formula	symmetry	case	theory	remark	result
MnNbSi2	P21	+1.6% uniaxial strain along [010]	DFT-PBEsol	-	lattice constant a 4.725 angstrom; cell length b 4.883 angstrom; c 4.755 angstrom; density ρ 6.180 g/cc; average distance from each atom to its closest neighbor 2.387 angstrom; distance from manganese to the closest atom in its first coordination shell 2.293 angstrom
MnFeBr4	-	sheet	DFT-PBE	-	electron work function 5.27 eV
Ca3CoNiO6	R-3c	-	DFT (r2SCAN)	-	magnetic moment 0.27 μB/atom
orthorhombic Ti₆BC₃	Amm2	in the Mo₆BC₃ lattice	DFT (r2SCAN)	-	average distance from each atom to its closest neighbor 2.238 angstrom; average distance from the Ti site to its first coordination shell 2.424 angstrom
orthorhombic Au₂WS₄	Ima2	-	PET-MAD-S 1.6 (machine-learned potential)	doubtful: it includes the strain energy of another functional's geometry	energy relative to the P-42m ordering 193.7 meV atom⁻¹
hexagonal Hf₃Si₃N₈	P-6	-	PET-OMAD-S (machine-learned potential)	without LO-TO splitting	highest Γ-point phonon frequency 956 cm-1
tetragonal ordered In₀.₅Sc₀.₅N	P4/mmm	-	DFT (LDA)	-	E_form -1.14 eV atom⁻¹
monoclinic Sc₄InAl₂GaN₈	P2/m	under uniaxial strain of +1% in the [010] direction	DFT-PBEsol	-	hole effective mass (harmonic mean over directions) 0.313 mₑ; strain energy per atom 1.229 meV atom⁻¹; σ_uniaxial (tensile > 0) 3.744 GPa
cubic In₂TlScI₆	Fm-3m	pressure: 8 GPa	DFT-PBEsol	-	lattice constant a 11.06 angstrom; density ρ 6.093 g/cc; average distance from each atom to its closest neighbor 2.933 angstrom; ⟨d⟩ from the I site to its 2 NNs 2.764 angstrom
tetragonal MnPd₄	I4/mmm	-	DFT-PBEsol	-	D(E) averaged from about 0.2 eV below to about 0.2 eV above EF 1.178 states/eV per atom; spin polarization P close to the Fermi level 21.01 %; highest spin magnetic moment among all atomic sites 3.733 Bohr magnetons
rhombohedral Na₆CS	R-3m	-	DFT-PBEsol	-	volume per atom 19.4 Å³ per atom
rhombohedral B₅As₂Sb₃	R3m	-	DFT-PBE	-	hole effective mass (harmonic mean over directions) 0.232 mₑ